First-principles data

Ta6NiAu (space group Pm-3); r2SCAN meta-GGA (remark: metallic, and in good metals electrons carry most of the heat); bulk over shear modulus: 2.33; longitudinal sound speed: 4.53 km/s; transverse sound speed: 2.37 km/s; mean sound speed: 2.65 km/s; Debye temperature: 306 K; minimum lattice thermal conductivity: 0.78 W/(m K)
Rb3PdH5 (space group No. 127); r2SCAN meta-GGA; bulk over shear modulus: 1.98; longitudinal sound speed: 2.82 km/s; transverse sound speed: 1.55 km/s; mean sound speed: 1.73 km/s; Debye temperature: 190 K; minimum lattice thermal conductivity: 0.45 W/(m K)
Ta4NbMo (space group No. 12); r2SCAN meta-GGA (remark: metallic, and in good metals electrons carry most of the heat); bulk over shear modulus: 3.64; longitudinal sound speed: 4.43 km/s; transverse sound speed: 1.99 km/s; mean sound speed: 2.24 km/s; Debye temperature: 257 K; minimum lattice thermal conductivity: 0.69 W/(m K)
Sb2Se3 (space group No. 12); r2SCAN+rVV10; bulk over shear modulus: 1.55; longitudinal sound speed: 3.02 km/s; transverse sound speed: 1.78 km/s; mean sound speed: 1.97 km/s; Debye temperature: 194 K; minimum lattice thermal conductivity: 0.40 W/(m K); vs measured: Sb2Se3 (phase not stated): Debye temperature = 240 K (80 K)
BaIrSn2 (space group No. 63); r2SCAN meta-GGA (remark: metallic, and in good metals electrons carry most of the heat); bulk over shear modulus: 2.20; longitudinal sound speed: 3.45 km/s; transverse sound speed: 1.84 km/s; mean sound speed: 2.05 km/s; Debye temperature: 204 K; minimum lattice thermal conductivity: 0.44 W/(m K)
IrPdZn4 (space group No. 12); r2SCAN meta-GGA (remark: metallic, and in good metals electrons carry most of the heat); bulk over shear modulus: 3.22; longitudinal sound speed: 4.42 km/s; transverse sound speed: 2.07 km/s; mean sound speed: 2.33 km/s; Debye temperature: 289 K; minimum lattice thermal conductivity: 0.83 W/(m K)
La2YBi2 (space group No. 127); r2SCAN+rVV10 (remark: metallic, and in good metals electrons carry most of the heat); bulk over shear modulus: 1.55; longitudinal sound speed: 3.56 km/s; transverse sound speed: 2.10 km/s; mean sound speed: 2.33 km/s; Debye temperature: 216 K; minimum lattice thermal conductivity: 0.42 W/(m K)
YAg2ScSe4 (space group P2/m); r2SCAN meta-GGA; bulk over shear modulus: 4.01; longitudinal sound speed: 3.79 km/s; transverse sound speed: 1.64 km/s; mean sound speed: 1.85 km/s; Debye temperature: 194 K; minimum lattice thermal conductivity: 0.48 W/(m K)